Simulation summary

| Compound | System | Method | Remark | Leaving-group distance d(B–O_lg) at the attacked B [angstrom] | Distance between the attacked B and the Cl of the molecule [angstrom] | Internuclear distance r from the transferred H to the Cl of the attacking molecule [angstrom] | d(O_leaving–H_transferred) [angstrom] |
|---|---|---|---|---|---|---|---|
| boron-doped amorphous silica (4 B per 15 Si, Si30B8O72 supercell) | reaction B-O + HCl → B-Cl + H-O of one molecule with one B-O bond, at one 1.37 Å bond picked as typical, with the attacked B bonded to 3 O, and the leaving O to 1 B and 1 Si at an angle of 131° to the bond, with the molecule beside it, before it reacts | r2SCAN+rVV10 | the glass is a bond-switching model | 1.39 | 3.67 | 1.31 | 1.71 |